First-principles data

We ran DFT (LDA) on the (100) surface of Hg2AgBSe4 in #82 (11.5 Å film) (remark: doubtful: it includes the strain energy of another functional's geometry) and found that its surface formation energy is 0.58 J/m^2.

When the (010) surface of TaMg2N3 in #12 (9.2 Å film) is calculated with hybrid DFT (HSE06), the ionization potential (IP) is 5.07 eV.

We ran r²SCAN+D3(BJ) on a neutral La interstitial in LaAu4AgGa2 in R-3m (32-atom cell, from the pure elements) (remark: doubtful) and found that its ΔE_f is 1.43 eV.

We ran MS-PBEl on the (100) surface of AlCu2Ni in #119 (7.2 Å film) (remark: doubtful) and found that its average DOS within approximately ±0.2 eV of the Fermi level is 0.393 states/eV per atom.

We ran DFT (PBEsol) on substitutional Se on the F site in GaRbCs2F6 in #225 (1 in 18) and found that its substitutional energy is 5.52 eV.

We ran DFT (PBEsol) on the (100) surface of Al4CoRu3 in #139 (10.4 Å film) and found that its surface formation energy is 2.55 J/m^2.

When Ba3Sc2ZrO9 in P-3m1 is calculated with hybrid DFT (HSE06), the average DOS within approximately ±0.4 eV of the Fermi level is 0.586 states/eV per atom, the polycrystalline shear modulus in the Voigt-Reuss-Hill approximation is 70.16 GPa, the Young's modulus (Voigt–Reuss–Hill average) is 179.8 GPa, the elastic modulus C11 is 224.5 GPa, the elastic modulus C12 is 88.47 GPa and the elastic modulus C13 is 96.25 GPa.

When the (11-20) surface of RuWB4 in #187 (5.8 Å film) is calculated with DFT (r2SCAN), the workfunction is 4.74 eV.